Computed values

Crystal  System  Functional  Remark  Energy with the rutile phase taken as zero [meV per formula unit]
anatase TiO2 with 1 Mg for Ti and 1 W for Ti in 16 formula units  lowest arrangement found, stress-free  HSE06 on r2SCAN+rVV10 geometries  the same calculation in r2SCAN+rVV10 missed its lab check; these methods wrongly put other TiO2 phases below rutile  -59.1
α-PbO₂-structured TiO₂ with 1 Mg_Ti and 2 Sb_Ti substitutions in 16 formula units  lowest arrangement found, stress-free  LDA  the same calculation in r2SCAN+rVV10 missed its lab check; the rutile cell can't hold a distortion that may lower it; these methods wrongly put other TiO2 phases below rutile; the α-PbO2-type cell's phonons weren't tested  -15.7
anatase TiO2 with 2 La for Ti and 1 W for Ti in 16 formula units  lowest arrangement found, stress-free  PBEsol  the same calculation in r2SCAN+rVV10 missed its lab check; the rutile cell is partly reconstructed; the rutile cell can't hold a distortion that may lower it; these methods wrongly put other TiO2 phases below rutile  -52.2